Computed values

r2SCAN run on amorphous In-Ga-Zn oxide (In:Ga:Zn = 2:1:3), Zn atom (bonded to 3 O; to 4 O without the defect; 2.57 Å from the defect) at interstitial H (charge -1; as a hydroxyl; nearest metals Zn at 2.3 Å, Zn at 2.3 Å, Zn at 2.5 Å, Zn at 2.6 Å and Zn at 2.8 Å) (remark: such values missed their lab check; a learned potential made the glass; metals trap two of the electrons, and in HSE06 such forms are almost never as stable as charge +1; includes a lasting rearrangement of the glass) finished: nuclear quadrupole coupling constant C_Q of ⁶⁷Zn = 14.8 MHz, EFG tensor asymmetry = 0.73
LAK on r2SCAN geometries run on amorphous indium zinc oxide with an atomic In:Zn ratio of 1:2, Zn atom (bonded to 4 O; 3.69 Å from the defect) at an O vacancy holding two H (charge +2; as one H on metal and a hydroxyl; the missing O was bonded to 2 In and 2 Zn; nearest metals Zn at 1.9 Å, In at 2.4 Å, Zn at 2.7 Å, In at 2.7 Å and Zn at 3.1 Å) (remark: such values missed their lab check; a learned potential made the glass; the sign means little, as η is near 1) finished: nuclear quadrupole coupling constant C_Q of ⁶⁷Zn = 14.9 MHz
r2SCAN run on amorphous InGaZnO_x (In/Ga/Zn molar ratio 1/3/2), Zn atom (bonded to 4 O; 3.83 Å from the defect) at an O vacancy holding two H (charge 0; as two H on metals; the missing O was bonded to 1 Ga and 3 Zn; nearest metals Zn at 1.7 Å, Zn at 2.0 Å, Ga at 2.3 Å, Zn at 2.9 Å and Ga at 3.2 Å) (remark: such values missed their lab check; a learned potential made the glass) finished: nuclear quadrupole coupling constant C_Q of ⁶⁷Zn = -15.2 MHz, EFG tensor asymmetry = 0.47
LAK on r2SCAN geometries run on amorphous gallium zinc oxide with an atomic Ga:Zn ratio of 1:1, Zn atom (bonded to 4 O; 3.72 Å from the defect) at an O vacancy holding one H (charge +1; as H on metal; the missing O was bonded to 2 Ga and 1 Zn; nearest metals Ga at 1.5 Å, Ga at 2.1 Å, Zn at 2.3 Å, Ga at 3.3 Å and Ga at 3.4 Å) (remark: such values missed their lab check; a learned potential made the glass) finished: nuclear quadrupole coupling constant C_Q of ⁶⁷Zn = 16.3 MHz
r2SCAN run on amorphous indium zinc oxide with an atomic In:Zn ratio of 1:3, Zn atom (neighbours O at 1.95, 2.00, 2.14 and 2.19 Å; H at 1.65 Å; nearest metal Zn at 2.79 Å; 1.65 Å from the defect) at interstitial H (charge -1; as H on metal; nearest metals Zn at 1.7 Å, Zn at 1.8 Å, Zn at 2.4 Å, Zn at 3.0 Å and Zn at 3.3 Å) (remark: such values missed their lab check; a learned potential made the glass; it may ionize in a larger cell; usually not the lowest form at this charge) finished: nuclear quadrupole coupling constant C_Q of ⁶⁷Zn = 7.8 MHz, EFG tensor asymmetry = 0.57
r2SCAN with semicore states run on amorphous indium zinc oxide with an atomic In:Zn ratio of 1:5, Zn atom (bonded to 4 O at 1.98 to 2.19 Å), no defects, quench #3 (remark: such values missed their lab check; a learned potential made the glass) finished: nuclear quadrupole coupling constant C_Q of ⁶⁷Zn = -18.8 MHz
LAK on r2SCAN geometries run on amorphous InGaZnO_x (In/Ga/Zn molar ratio 3/1/1), Zn atom (neighbours O at 1.96, 2.00, 2.18 and 2.29 Å; H at 1.57 Å; nearest metal Ga at 2.94 Å; 1.57 Å from the defect) at interstitial H (charge -1; as H on metal; nearest metals Zn at 1.6 Å, In at 2.0 Å, In at 2.7 Å, Ga at 3.1 Å and In at 3.4 Å) (remark: such values missed their lab check; a learned potential made the glass; usually not the lowest form at this charge; the sign means little, as η is near 1) finished: nuclear quadrupole coupling constant C_Q of ⁶⁷Zn = -21.7 MHz, EFG tensor asymmetry = 0.95
r2SCAN run on amorphous indium zinc oxide with an atomic In:Zn ratio of 5:1, Zn atom (bonded to 4 O; 3.36 Å from the defect) at an O vacancy (charge 0; the missing O was bonded to 3 In; nearest metals In at 1.8 Å, In at 1.9 Å, In at 2.2 Å, Zn at 3.4 Å and Zn at 3.5 Å) (remark: such values missed their lab check; a learned potential made the glass; it may ionize in a larger cell; includes a lasting rearrangement of the glass) finished: nuclear quadrupole coupling constant C_Q of ⁶⁷Zn = 14.1 MHz, EFG tensor asymmetry = 0.60